First-principles data

Calculations on the neutral B interstitial ($\mathrm{B_{i}}$) in Hf$_4$CuGa (space group P4/mcc, No. 124) (24-atom cell) with r²SCAN yield a maximum change in position of a host atom of 0.455 Å.

With MS-PBEl, we obtain for Cr$_2$TiTa$_2$C$_5$ (space group R3m, No. 160) (remark: not the ground state) an electronic density of states near the Fermi level (within about 0.4 eV) of 0.320 states/eV per atom, a spin polarisation of the electronic states near the Fermi level of 28.56 % and a maximum spin magnetic moment on a single atom of 2.344 μB.

With PBEsol, we obtain for a TlHfSe$_2$Cl(001) slab (space group P2$_1$/m, No. 11) (8.5 Å film) a specific surface energy of 0.08 J m-2.

Calculations on La$_2$Mn$_3$RhP$_4$ (space group P-4m2, No. 115) with r²SCAN yield a lattice parameter along the a axis of 3.927 Å and a cell length c of 10.73 Å.

With HSE06, we obtain for a Mg$_2$Si$_3$O$_8$(110) slab (space group C2/m, No. 12) (14.2 Å film) a calculated lowest direct bandgap of 6.287 eV.

With HSE06, we obtain for a neutral Si vacancy defect ($\mathrm{v_{Si}}$) (site 2 of 7) in TiSi$_7$C$_8$ (space group Cm, No. 8) (32-atom cell, from the pure elements) (remark: doubtful: it includes the strain energy of another functional's geometry) a formation enthalpy of 5.95 eV.

With HSE06, we obtain for a S dopant on a P site ($\mathrm{S_{P}}$) (site 2 of 2) in Ga$_2$NP (space group P1, No. 1) (1 in 8) (remark: doubtful: it includes the strain energy of another functional's geometry) a ΔE$_{sub}$ of 0.28 eV.

Calculations on a Fe dopant on an Ir site ($\mathrm{Fe_{Ir}}$) in CrIr$_3$ (space group Pm-3m, No. 221) (1 in 24) with r²SCAN yield a lattice parameter along the a axis of 3.804 Å, a mean dopant-site bond length (CN = 12) of 2.696 Å and a relative change in volume per atom of -0.140 %.

Calculations on the (001) surface of Ti3MoPt (space group Cmcm) (8.8 Å film) with r²SCAN yield a vacuum work function of 4.44 eV.

Calculations on a FeCo$_5$Al$_6$(010) slab (space group Cmmm, No. 65) (12.0 Å film) with r2SCAN+rVV10 yield a specific surface energy of 2.88 J m-2.

Calculations on the (100) surface of Sc3Zn7Ga2 (space group C2/m) (12.7 Å film) with HSE06 yield a calculated band gap of 0.00 eV.

Calculations on D03 Fe$_3$Ni with HSE06 yield an electronic density of states near the Fermi level (within about 0.4 eV) of 0.195 states/eV per atom, a spin polarisation of the electronic states near the Fermi level of 25.93 % and a maximum spin magnetic moment on a single atom of 3.281 μB.

With HSE06, we obtain for MgRuIrSn (space group F-43m) (remark: doubtful: it includes the strain energy of another functional's geometry) a ΔE$_f$ of -0.47 eV atom⁻¹.

With r²SCAN, we obtain for a Ba dopant on a Sc site ($\mathrm{Ba_{Sc}}$) in AlB2-type scandium diboride (space group P6/mmm, No. 191) (1 in 8) a lattice parameter along the a axis of 3.179 Å, a cell length c of 3.709 Å, a mean dopant-site bond length (CN = 12) of 2.750 Å and a relative change in volume per atom of 7.636 %.

With r²SCAN, we obtain for RhPdAs (space group P-62m, No. 189) a volume of 14.9 Å³ per atom.

With r²SCAN, we obtain for a neutral Pd vacancy (5-fold site) in Ba2Pd3Ga4Sn (space group C222) (30-atom cell) an electronic density of states near the Fermi level (within about 0.4 eV) of 0.492 states/eV per atom.

With optB88-vdW, we obtain for a neutral Te-on-Sb antisite defect ($\mathrm{Te_{Sb}}$) (site 1 of 2) in Ba$_8$Sb$_5$Te (space group I-4, No. 82) (28-atom cell) (remark: doubtful: the average over energy may be far from the value at the Fermi level itself, and can even change the other way) an electronic density of states near the Fermi level (within about 0.4 eV) of 0.563 states/eV per atom.

With r2SCAN+rVV10, we obtain for a Ni dopant on a Pd site ($\mathrm{Ni_{Pd}}$) (10-fold site) in CaPd$_{12}$ (space group P6/mmm, No. 191) (1 in 36) (remark: doubtful) a cell spin magnetic moment of 3.841 μB.

With r2SCAN+SOC, we obtain for Ba2CaLaTe4 (space group P2/m) a ΔE$_f$ of -1.96 eV atom⁻¹.

With PBEsol, we obtain for SrPt$_3$P (space group C2/m, No. 12) an electronic density of states near the Fermi level (within about 0.4 eV) of 0.406 states/eV per atom.

With PBEsol, we obtain for ReW$_2$Ni$_{12}$ (space group I4/m, No. 87) a transverse elastic wave velocity in the polycrystal of 3.053 km s⁻¹ and a Debye temperature from elastic constants of 454.3 K.

Calculations on the neutral H interstitial ($\mathrm{H_{i}}$) in BaAu$_4$In$_6$ (space group P-6m2, No. 187) (33-atom cell, from the pure elements) with SOGGA (remark: doubtful: it includes the strain energy of another functional's geometry) yield a formation enthalpy of 0.30 eV.

With PBEsol, we obtain for NaLiMnIBr3 (space group P1) a calculated band gap of 2.23 eV.

Calculations on a V$_4$WIr$_5$(110) slab (space group P4/mmm, No. 123) (7.7 Å film) with r²SCAN yield a vacuum work function of 4.88 eV.